Calculated properties

- K<sub>4</sub>HCl<sub>2</sub>Br in P2/m: vdW-DF-cx (remark: doubtful) mean electron mass 0.93 electron masses
- CdCs<sub>2</sub>H<sub>4</sub> in I4/mmm: OFR2 mean electron mass 0.36 electron masses
- ordered Ga<sub>0.25</sub>Al<sub>0.75</sub>P<sub>0.75</sub>Sb<sub>0.25</sub> in R3m: r2SCAN+D3(BJ) mean electron mass 0.25 electron masses
- La<sub>4</sub>Ba<sub>3</sub>O<sub>9</sub> in R3: DFT-PBEsol mean electron mass 0.57 electron masses
- ordered W<sub>0.5</sub>Mo<sub>0.5</sub>O<sub>2</sub> in R3m: r2SCAN+rVV10 mean electron mass 0.63 electron masses
- NaLaOSe in P4/nmm: DFT-PBEsol mean electron mass 0.30 electron masses
- H<sub>2</sub>InF<sub>5</sub> in P1: DFT (LDA) mean electron mass 0.62 electron masses
- LaLuNb2S8 in I-4: r2SCAN+D3(BJ)-ATM mean electron mass 1.35 electron masses
- Al<sub>2</sub>NP in Pmc2<sub>1</sub>: r2SCAN+D3(BJ) mean electron mass 0.26 electron masses
- OsP4 in C2221: DFT-r2SCAN mean electron mass 0.34 electron masses
- InSc<sub>2</sub>LuN<sub>4</sub> in Pmmm: DFT-PBEsol mean electron mass 0.27 electron masses
- ordered RbIBr<sub>0.5</sub>Cl<sub>0.5</sub> in Cm, periodic 1/1 multilayer: DFT-r2SCAN mean electron mass 0.92 electron masses
- ordered RbTa<sub>0.5</sub>Nb<sub>0.5</sub>S<sub>3</sub> in Imm2: optB88-vdW mean electron mass 0.74 electron masses
- ordered InP<sub>0.8</sub>Sb<sub>0.2</sub> in Imm2: DFT-r2SCAN mean electron mass 0.05 electron masses
- CdGa2GeAs4 in I-42m: TASK mean electron mass 0.06 electron masses
- ordered Ga<sub>0.8</sub>Al<sub>0.2</sub>As in I-4m2: EV93 mean electron mass 0.08 electron masses